tetragonal (P42/nmc) HfO2 doped with Ca on 3.12% of the cation sites, with compensating vacancies on 1.56% and uncompensated vacancies on 1.56% of the O sites, unstressed, disorder represented by a single Hf31CaO62 quasirandom cell
functional: r2SCAN+rVV10
remark: the tetragonal cell is distorted, and is tetragonal only on average
mean Born effective charge of Ca: 2.54 e
mean Born effective charge of Hf: 5.15 e
mean Born effective charge of O: -2.62 e